formula  space group  system  method  theoretical bandgap [eV]
gallium orthoniobate (GaNbO4)  #12  +1.5% (001) biaxial strain, out-of-plane dimension fixed  r2SCAN meta-GGA  3.98